Calculated properties

## HfTiGe2AsTe (P4/nmm)
r2SCAN+rVV10 results
density: 8.15 g/cm³
energy above competing phases: 51 meV/atom
cohesive energy: 4.92 eV/atom
states at Fermi level: 0.26 per eV per atom

## tetragonal Ba2PtH4 (I4/mmm)
r2SCAN+rVV10 results
density: 6.60 g/cm³
energy above competing phases: 2 meV/atom
cohesive energy: 3.55 eV/atom

## hexagonal Mg3BiN (P63/mmc)
DFT (r2SCAN) results
density: 5.55 g/cm³
energy above competing phases: 22 meV/atom
cohesive energy: 3.06 eV/atom

## TiNi2Pt (Cmcm)
DFT (r2SCAN) results
density: 11.81 g/cm³
energy above competing phases: -19 meV/atom
cohesive energy: 5.58 eV/atom
states at Fermi level: 0.23 per eV per atom

## rhombohedral MgNiO2 (R-3m)
r2SCAN+U results
density: 5.18 g/cm³
energy above competing phases: 11 meV/atom

## Ni5Zn2SiB2 (P4/mbm)
DFT (r2SCAN) results
density: 7.76 g/cm³
energy above competing phases: 64 meV/atom
cohesive energy: 4.61 eV/atom
states at Fermi level: 0.40 per eV per atom

## tetragonal Ba2Ti4O7N (I4/mmm)
DFT (r2SCAN) results
density: 5.53 g/cm³
energy above competing phases: 26 meV/atom
cohesive energy: 6.48 eV/atom
states at Fermi level: 0.17 per eV per atom

## Sc3MoO6 (Ia-3)
r2SCAN+U results
density: 4.52 g/cm³
energy above competing phases: -12 meV/atom

## monoclinic LiInSi2N4 (Pc)
DFT (r2SCAN) results
density: 4.48 g/cm³
energy above competing phases: -4 meV/atom
cohesive energy: 5.08 eV/atom

## monoclinic Na2Zn7Sn2As8 (Pm)
r2SCAN+rVV10 results
density: 5.27 g/cm³
energy above competing phases: 55 meV/atom
cohesive energy: 2.67 eV/atom

## Sc3ZrTiN5 (I4mm)
DFT (PBEsol) results
density: 5.26 g/cm³
energy above competing phases: 29 meV/atom
states at Fermi level: 0.21 per eV per atom

## tetragonal Nb3Au (P4/mmm)
DFT (r2SCAN) results
density: 11.08 g/cm³
energy above competing phases: 45 meV/atom
cohesive energy: 5.77 eV/atom
states at Fermi level: 0.83 per eV per atom

## tetragonal SrTaN2 (P4/nmm)
DFT (r2SCAN) results
density: 7.77 g/cm³
energy above competing phases: 179 meV/atom
cohesive energy: 6.01 eV/atom
states at Fermi level: 0.56 per eV per atom

## triclinic Si31P2Se31S32 (P1)
optB86b-vdW results
density: 3.08 g/cm³
energy above competing phases: 30 meV/atom

## cubic VOs (Pm-3m)
DFT (r2SCAN) results
density: 14.69 g/cm³
energy above competing phases: 13 meV/atom
cohesive energy: 6.72 eV/atom
states at Fermi level: 0.76 per eV per atom

## tetragonal HgAl2SiAs4 (I-42m)
r2SCAN+rVV10 results
density: 5.23 g/cm³
energy above competing phases: 23 meV/atom
cohesive energy: 3.48 eV/atom

## orthorhombic Ba3Cu3Sc3InO12 (I222)
r2SCAN+U results
density: 5.75 g/cm³
energy above competing phases: -3 meV/atom

## orthorhombic Cu2HgSnTe4 (Cmcm)
r2SCAN+rVV10 results
density: 6.34 g/cm³
energy above competing phases: 70 meV/atom
cohesive energy: 2.91 eV/atom
states at Fermi level: 0.02 per eV per atom
observed: Cu2HgSnTe4 (tetragonal, I-42m): density 6.81 g/cm³ (calculated from X-ray cell)

## HfSn4O10 (Cmmm)
DFT (r2SCAN) results
density: 7.38 g/cm³
energy above competing phases: 10 meV/atom
cohesive energy: 5.43 eV/atom

## ZnTeO4 (P2/c)
DFT (r2SCAN) results
density: 6.38 g/cm³
energy above competing phases: -19 meV/atom
cohesive energy: 3.77 eV/atom

## tetragonal BaSc2Zr2Sb2S (I4/mmm)
DFT (r2SCAN) results
density: 5.62 g/cm³
energy above competing phases: 73 meV/atom
cohesive energy: 4.86 eV/atom
states at Fermi level: 0.65 per eV per atom

## inverse perovskite Sr3GeO (Pnma)
r2SCAN+rVV10 results
density: 4.58 g/cm³
energy above competing phases: -22 meV/atom
cohesive energy: 4.18 eV/atom

## triclinic Nd6C5O6 (P-1)
DFT (r2SCAN) results
density: 6.07 g/cm³

## orthorhombic KSr2Ni5Ge5 (Amm2)
r2SCAN+rVV10 results
density: 5.84 g/cm³
energy above competing phases: 117 meV/atom
cohesive energy: 4.17 eV/atom
states at Fermi level: 0.62 per eV per atom